ordered Ba₀.₅Sr₀.₅NbO₃ in I4/mmm, #139, N_O, 1 in 18 | PBE | N(E) within ~0.4 eV of E_F: 0.235 states/eV per atom